Computed values

At the SevenNet-0 (machine-learned potential) level, Al1 Co1 Cu5 [I4mm] shows a B0 of 155 GPa.

According to PBEsol, Ga2 In1 La1 Pt1 [P4/nmm] has a B0 of 92 GPa.

According to PBEsol, Cl4 Cu1 In1 [I-4] has a B0 of 6 GPa.

At the PBEsol level, N4 Nb1 O4 Ta3 [C2] shows a B0 of 210 GPa.

According to PET-OMat-S (machine-learned potential), As3 In5 P1 Sb1 [Imm2] has a B0 of 47 GPa.

At the rigid-ion Morse (force field) level, Ba1 O6 Sc2 Sr2 [I4/mmm] shows a B0 of 100 GPa.

According to PBEsol, MgSiSbAs [I212121] has a B0 of 52 GPa.

According to PET-OMAD-S (machine-learned potential), Ir1 La1 P2 Ru1 [P4/nmm] has a B0 of 155 GPa.

At the r2SCAN+D3(BJ) level, Sb2Te5 [C2/m] shows a B0 of 10 GPa.

At the PBEsol level, Hf1 Si2 Ta2 W1 [Fmm2] shows a B0 of 218 GPa.

According to SevenNet-l3i5 (machine-learned potential), Ag1 Cs2 F6 Sc1 [Fm-3m] has a B0 of 41 GPa.

At the PET-OMat-S (machine-learned potential) level, In6 Pt7 Rh1 Sc2 [Pm] shows a B0 of 135 GPa.

At the PET-OMat-S+D3(BJ) (machine-learned potential) level, Hf1 S2 Se4 Sn2 [C2/m] shows a B0 of 35 GPa.

At the PBEsol level, Cu5 Zn6 [Immm] shows a B0 of 121 GPa.

According to r2SCAN, Hf1 V3 [Fm-3m] has a B0 of 159 GPa.

At the PBEsol level, Hf5 Nb1 Ru6 [Immm] shows a B0 of 219 GPa.

At the PBEsol level, Fe2 Pd8 Sb1 [C2/m] shows a B0 of 183 GPa.

According to MACE-MPA-0 (machine-learned potential), MnRuIn2Sn2 [P4212] has a B0 of 71 GPa.

According to SevenNet-0 (machine-learned potential), Mg2 N3 Nb1 [C2/c] has a B0 of 136 GPa.

According to PBEsol, Sc2Ag2C [R-3m] has a B0 of 96 GPa.

According to PET-OMat-S (machine-learned potential), Ge1 Ir12 Sn3 [P-42m] has a B0 of 251 GPa.

According to PBEsol, Ge1 Pd1 Pt1 [P3m1] has a B0 of 164 GPa.

At the PET-OMAD-S (machine-learned potential) level, Mo3 N2 [R-3c] shows a B0 of 304 GPa.

At the PBEsol level, C1 Ca1 F1 O3 Rb1 [P-6m2] shows a B0 of 56 GPa.